## a single Hf adatom at an A step (with a square microfacet) of Ag(111)
transition-state theory on r²SCAN+rVV10 results
remark: this method missed its lab check on barriers; the adatom is metastable, as it's lower once it enters or rearranges the surface; only a scale, as the barrier is under 3 kT
rate per path of hopping on the terrace (100 °C): 1.1e+11 s⁻¹
rate per path of hopping on the terrace (250 °C): 2.2e+11 s⁻¹
rate per path of hopping on the terrace (400 °C): 3.3e+11 s⁻¹

## the gas-phase dissociation In(allyl)Me2⁻ → In(allyl)Me⁻ + CH3
ωB97M-V//ωB97X-D3(BJ) results
remark: not checked against measurements; a structure keeps a stray imaginary mode
dissociation energy at 0 K: 1.55 eV